Simulation summary

adsorbed F₂ on bare W(110), coverage 0.88 per nm², reacted: split into 2 × F (on W), 1 F-F bond opened; r²SCAN+rVV10; Bader charge of the adsorbate, summed over its original atoms -1.44 e; work function shift upon adsorption 0.07 eV